First-principles data

| compound | symmetry | case | functional | remark | defect formation energy [eV] |
|---|---|---|---|---|---|
| TaNb3W2C3 | #156 | neutral W_Ta, 36-atom cell, from the pure elements | PET-OMat-S (machine-learned potential) | - | 0.91 |
| TiSnSSe3 | - | neutral V_S (3-fold site) in a sheet, 36-atom cell, from the pure elements | DFT-PBEsol | - | 0.98 |
| La5Si2Te | #69 | neutral V_Te, 32-atom cell, from the pure elements | DFT-PBEsol | - | 4.05 |
| Sc4Pd2NiZn | #166 | neutral V_Ni, 32-atom cell, from the pure elements | MACE-MPA-0 (machine-learned potential) | - | 1.33 |
| Ga3SiCN3 | Pm | neutral N-on-Ga antisite (site 1 of 3), 32-atom cell, from the pure elements | MS-B86bl | doubtful: it includes the strain energy of another functional's geometry | 6.58 |
| Pd4Cu3Sn2 | #12 | neutral V_Sn, 36-atom cell, from the pure elements | SevenNet-0 (machine-learned potential) | - | 2.03 |
| Sc2Pd2Ga | Immm | neutral Ga-on-Pd antisite, 30-atom cell, from the pure elements | DFT-HSE06 | doubtful: it includes the strain energy of another functional's geometry | 1.03 |
| NaC2O2 | #14 | neutral V_C (site 1 of 2), 40-atom cell, from the pure elements | DFT-r2SCAN | - | 1.09 |